Calculations on C₄H₇BrINTe₂ (Cc) (+2% [001] uniaxial strain) with DFT (r2SCAN) (remark: doubtful) yield an electron effective mass m* of 2.78 m0.
Calculations on Cu₇Cr (Fm3̄m) with hybrid DFT (HSE06) yield a mean atomic volume of 12.6 Å³ per atom.